Q: What does hybrid DFT (HSE06) give for an interstitial Ta atom in baddeleyite-type HfO2 (net spin moment: 0 μB for charge +1, 1 μB for charge 0) (remark: the host also self-traps holes; such values missed their lab check)?
A: The full width at half maximum of the emission band at 0 K for hole capture at charge 0 is 0.38 eV.

Q: What does DFT (r2SCAN) give for a Bi-vacancy complex (Bi(Si)–v(Si)) in diamond cubic Si (Fd-3m, no. 227) (net spin moment: 1 μB for charge 0, 2 μB for charge -1) (remark: the spin is unsure; may be a broken-symmetry spin state; such values missed their lab check)?
A: The emission linewidth at 0 K for electron capture by the 0 charge state is 0.07 eV and the full width at half maximum of the emission band at 0 K for hole capture at charge -1 is 0.08 eV.